Simulation summary

hydroxyl-terminated MgO(111) (bridging OH, 13.1 nm⁻²), band of the symmetric Hf-N stretch of N bonded to two C and Hf (one mode per cell) at the reacting site after the step O-H* + Hf(NMe2)4 → O-Hf(NMe2)3* + HNMe2, cell covering 0.9 square nanometres by r2SCAN+rVV10 (remark: not checked against measurements; the product may have lower forms; less sure, as it couples to atoms that were held) -> IIR per cell (E ⊥ surface) 5.5 km/mol
bare Al(111), band of the antisymmetric Al-N stretch of N bonded to two Al and two C (mixed with the skeletal bend at N bonded to two Al and two C; one mode per cell) at the reacting site after the step SiMe3* → SiMe2* + Me* (earlier: SiMe3(NMe2) dissociates at its bond to NMe2), 1.1 nm² cell by r2SCAN+rVV10 (remark: such values missed their lab check in r2SCAN+rVV10; the product may have lower forms) -> harmonic frequency 482 cm-1, harmonic frequency ω of the deuterated analog (D for H) 443 cm-1
CHOH* dissociation to CH* + OH* on NiAl(100)-Al by r2SCAN+rVV10//rev-vdW-DF2 (remark: not checked against measurements) -> ΔE_rxn (species adsorbed separately) -2.22 eV
product complex (PC) for the abstraction Ti(CH3)Cl3(g) + NH2(g) → Ti(CH2)Cl3(g) + NH3(g), spin doublet by ωB97X-D3(BJ) -> entropy with respect to the infinitely separated reactants (298 K, 1 bar) -136.2 J/(mol K), titanium–nitrogen interatomic distance for the additional bond joining the reactants 2.27 Å, Mayer bond order for the additional inter-reactant Ti-N bond 0.41, Hirshfeld fragment charge (first reactant) -0.11 e, net spin population (α − β) on the first reactant moiety 0.99
reaction Rh(acac)(cod)* → Rh(CH3C(O)CHC(CH2)O)(cod)* + H* on Rh(111) precovered with 15.9 Zn per nm², 1.57 nm² cell, acac: acetylacetonate, cod: 1,5-cyclooctadiene by harmonic transition-state theory on RPBE//rev-vdW-DF2 (remark: may be too fast, as any rise to the separated fragments isn't counted; the reactant is unbound in this method, so this means little) -> log10(kf/s⁻¹) at 200 °C -11.9, log10(kf/s⁻¹) at 300 °C -7.8, log10(kf/s⁻¹) at 400 °C -4.8
the reaction Co(tmeda)Cl2* → Co(CH3N(CH2)CH2CH2N(CH3)CH3)Cl2* + H* on Si-terminated CoSi2(111) precovered with 8.1 Cl per nm², 1.49 nm² cell, tmeda: tetramethylethylenediamine by harmonic transition-state theory on r2SCAN+rVV10//rev-vdW-DF2 (remark: the same calculation in rev-vdW-DF2 missed its lab check on clean surfaces' barriers; the surface itself rearranges; the barrier may be far too high, as the path may not begin at the reactant's lowest pose; may be too fast, as any rise to the separated fragments isn't counted) -> log10(kf/s⁻¹) at 200 °C -17.4, log10(kf/s⁻¹) at 300 °C -12.4, log10(kf/s⁻¹) at 400 °C -8.8
the gas-phase ion-pair formation e⁻ + AlCl2(NHtBu) → AlCl(NHtBu)⁺ (rearranged) + Cl⁻ + e⁻ by CCSD(T)//ωB97X-D3(BJ) (remark: not checked against measurements) -> reaction threshold energy from thermochemistry at 0 K 8.14 eV
Hf2Si2O5N2 in the amorphous state, reaction Hf-N + HCl → Hf-Cl + H-N of one molecule with one Hf-N bond, for a single 2.12 Å bond selected for its low transition-state energy, attacked Hf coordinated by 3 O and 2 N, leaving N by 1 Si and 2 Hf at 99° and 135° to that bond by r2SCAN on r2SCAN+rVV10 geometries (remark: the same calculation in r2SCAN+rVV10 missed its lab check on reaction energies; a learned potential made the glass; the search is unsure in glasses with a metal; the attacked bond doesn't fully break) -> reaction energy ΔE referenced to the isolated molecule and the bare glass, negative if favorable 0.30 eV
O-deficient site (V_O) with added F close to the a-La2O3/a-SiO2 interface, distance from interface 1 into the amorphous La2O3: 3.1 Å by HSE (remark: one site in one model; a lower structure may be missing; not checked against measurements) -> defect passivation energy, F2 molecule reference, mid-gap Fermi level of amorphous La2O3 (negative = energy released) -4.75 eV, reaction energy of passivation by HF with release of 1/2 H2, Fermi level at midgap of amorphous La2O3 (negative = exothermic) -1.85 eV
F⁻-induced Si–N bond scission in Si(NH2)2(OH)-NH2 (a cluster representing silicon nitride) in water, extra explicit waters: 3, etchant: 1 M, mechanism: associative by ωB97M-V/SMD//B3LYP-D4 (remark: this method missed its lab check; in ωB97M-V/SMD it lies below a neighboring minimum, so is no barrier from that side) -> free energy of the H-transfer transition state TS3 relative to the isolated reactants at 25 °C 32.9 kJ/mol, fourth transition-state free energy with respect to infinitely separated reactants (silicon–nitrogen bond cleavage, 25 °C) 30.5 kJ/mol
α-cristobalite SiO2(101) with 4.9 single silanols per nm², C atom (in C2H8NSi; bonded to 3 H and N; one of 2 alike) of the adsorbed product of the step O-SiH(NMe2)2* → O-SiH2(NMe2)* + MeN=CH2 (earlier: SiH(NMe2)3 binds at O-H and loses NMe2 as HNMe2), coverage 0.61 per nm² by PBEsol ΔSCF on r2SCAN+rVV10 geometries (remark: not checked against measurements; the product may have lower forms) -> C 1s XPS chemical shift vs. gas-phase SiH[N(CH3)2]3 (C bonded to 3 H and N) 0.23 eV
amorphous Si3N4 with surface NH2 (4.3 nm⁻²) and NH (4.3 nm⁻²), band of the Si-N stretch of NH2 bonded to Hf and Si (one mode per cell) at the reacting site after the step N-H* + HfCl4 → N-HfCl3* + HCl, cell covering 1.2 square nanometres by r2SCAN+rVV10 (remark: one small patch, and a learned potential made the glass; the product may have lower forms) -> average bond length for the stretching mode 1.773 Å, k∥ (Cartesian, interatomic, along the bond) 15.5 eV/Å²
In2O3 (Ia-3) with Se on 1.04% of the O sites (4.8×10²⁰ cm⁻³), periodic array of neutral dopants, at the undoped r2SCAN lattice, no spin-orbit coupling by r²SCAN (remark: not checked against measurements) -> conduction-band velocity normalised to the undoped value, after correction for supercell folding, at the energy to which one electron per dopant would fill the band 1, Bloch character of the unfolded conduction band at the filling level for one electron per dopant atom 98 %, proportion of conduction-band wavefunction weight on Se sites at EF assuming one electron per dopant 0.7 %, host CB weight on the substitution site before doping (at EF for one electron per dopant) 0.4 %
AlN, Zn substitutional on Al, charge 0, spin 1/2, about C3v symmetry, nucleus: Al with 4 N at 1.89 to 1.90 Å, 4.91 Å from the atom with the most spin, mean of 3 alike by DD-PBE0 on HSE06 geometries (remark: the isotropic part lacks core polarization) -> isotropic component of the aluminum-27 hyperfine interaction 1.01 MHz, axial part b of the aluminum-27 hyperfine interaction (A∥ = A_iso + 2b) 1.04 MHz
amorphous multicomponent oxide with In, Ga and Zn cations in a mole ratio of 2:3:1, O atom (bonded to 3 Ga; 3.91 Å from the defect) at an O vacancy holding one H (charge -1; as H on metal; the missing O was bonded to 1 In, 2 Ga and 1 Zn; nearest metals In at 1.6 Å, Ga at 2.0 Å, Ga at 2.1 Å, Zn at 2.7 Å and Ga at 3.5 Å) by HSE06 on r2SCAN geometries (remark: such values missed their lab check; a learned potential made the glass; it may ionize in a larger cell; metals trap two of the electrons, and in HSE06 such forms are almost never as stable as charge +1) -> ¹⁷O quadrupolar coupling constant C_Q 5.51 MHz
uncoated hexagonal La2O3 (0001), ordered monolayer of the carboxylic acid C9H18O2 (R-COOH → RCOO* + H*, R = octyl, H* on a surface anion) by BEEF-vdW on rev-vdW-DF2 geometries (remark: not checked against measurements; a small difference, which magnifies errors; at one density or more, includes a rearrangement of the surface) -> differential reaction energy per molecule from 2.99 to 3.74 molecules/nm² (negative = favorable) -1.7 eV, differential reaction energy per molecule from 3.74 to 4.99 molecules/nm² (negative = favorable) -0.4 eV
reaction Zr(cyclo[C(CH2)CHCHCHCH])(MeCp)* → Zr(MeCp)* + cyclo[C(CH2)CHCHCHCH]* on Si-terminated ZrSi2(021) (axes c < a < b) by harmonic transition-state theory on rev-vdW-DF2 (remark: this method missed its lab check on barriers; a lower path, on which other bonds change too, may exist; only an estimate, as no saddle converged) -> log10(kf/s⁻¹) at 200 °C -2.3, log10(kf/s⁻¹) at 300 °C 0.6, log10(kf/s⁻¹) at 400 °C 2.6, log10 of the reverse rate coefficient in s⁻¹ per surface site at 300 °C, for unit coverages of the reacting species -4.5
polar orthorhombic (Pca21) Hf0.75Zr0.25O2 with Ba on 3.12% of the cation sites and compensating vacancies on 1.56% of the O sites, stress-free, one quasi-random Hf23Zr8BaO63 cell, lowest unconstrained path found for polarization reversal in 32 formula units by r2SCAN+rVV10 (remark: not checked against measurements; may be too low) -> ferroelectric switching barrier 51.4 meV per formula unit
Si occupying one C site near the interface between (1-100)-oriented 4H-SiC and its SiO2 overlayer, 2.1 Å into the 4H-SiC from interface 2, at a site bonded to 4 Si, Fermi level at the VBM of 4H-SiC, against Si and graphite by HISS (remark: one site in one model; includes a wider rearrangement of the stack; its depth differs with its charge; not checked against measurements) -> defect formation energy in charge state +3 2.42 eV, defect formation energy in charge state +2 2.59 eV
amorphous InGaZnO4 cooled from the melt at 270 K/ps, O atom (of a hydroxyl; neighbours In at 2.12 Å (which has 5 O), Zn at 2.17 Å (5 O), In at 2.37 Å (6 O); H at 0.973 Å; 0.97 Å from the defect) at interstitial H (charge +1; as a hydroxyl; nearest metals Ga at 2.6 Å, Zn at 2.7 Å, In at 2.7 Å, In at 3.0 Å and In at 3.0 Å) by LAK with a full core hole on r2SCAN geometries (remark: such values missed their lab check; a learned potential made the glass; includes a lasting rearrangement of the glass) -> O K-edge NEXAFS onset shift referenced to the same atom without the defect 1.53 eV, O K-edge XANES centroid shift (same atom, with defect minus without) 0.99 eV
amorphous multicomponent oxide with In, Ga and Zn cations in a mole ratio of 1:4:1, In atom (bonded to 5 O; 3.58 Å from the defect) at interstitial H (charge -1; as H on metal; nearest metals Ga at 1.7 Å, Ga at 1.8 Å, Ga at 2.7 Å, Ga at 2.9 Å and Zn at 3.2 Å) by LAK on r2SCAN geometries (remark: such values missed their lab check, which had only other elements; a learned potential made the glass; usually not the lowest form at this charge) -> ¹¹⁵In nuclear quadrupole coupling constant (C_Q) 270 MHz
ferroelectric Pca2_1 Hf0.5Zr0.5O2(001) film sandwiched between Ti-terminated TiN(111) electrodes under short-circuit conditions, 8 cation planes thick, ordered alloy, rock-salt TiN strained to fit the film, abrupt single-domain model, polarization counted from cubic fluorite, with Sc in place of all the outermost cations and 1/2 O removed for each outermost cation at its top interface by PBEsol on r2SCAN+rVV10 geometries (remark: not checked against measurements; a band edge may be pinned at the Fermi level; electrons in the film probably pin an interface's barrier) -> difference in electron barrier height averaged over both contacts (upward minus downward polarisation) -0.53 eV
gas-phase formation of SiI3N(CH3)2 and H2 from SiHI2N(CH3)2 and HI by protonolysis by transition-state theory with Eckart tunneling on CCSD(T)//ωB97X-D3(BJ) (remark: the same calculation in ωB97M-V missed its lab check on rates; its basis overbinds saddles with such heavy atoms, so the barrier is probably too low) -> log10 of the high-pressure-limit rate constant (cm³ molecule⁻¹ s⁻¹) at 100 °C -35.0, log10 of the high-pressure-limit rate constant (cm³ molecule⁻¹ s⁻¹) at 200 °C -30.6, log10 of the high-pressure-limit rate constant (cm³ molecule⁻¹ s⁻¹) at 300 °C -27.6, log10 of the high-pressure-limit rate constant (cm³ molecule⁻¹ s⁻¹) at 400 °C -25.5
gaseous W(C2H4)(CO)4, name: tetracarbonyl(ethylene)tungsten by G0W0@ωB97X-D3(BJ)//ωB97X-D3(BJ) (remark: not checked against measurements) -> electron binding energy of occupied level 1, numbered downward from the highest with degenerate levels taken together 7.7 eV, electron binding energy of occupied level 2, numbered downward from the highest with degenerate levels taken together 8.0 eV, electron binding energy of occupied level 3, numbered downward from the highest with degenerate levels taken together 8.7 eV, electron binding energy of occupied level 4, numbered downward from the highest with degenerate levels taken together 11.4 eV, electron binding energy of occupied level 5, numbered downward from the highest with degenerate levels taken together 13.6 eV, electron binding energy of occupied level 6, numbered downward from the highest with degenerate levels taken together 13.9 eV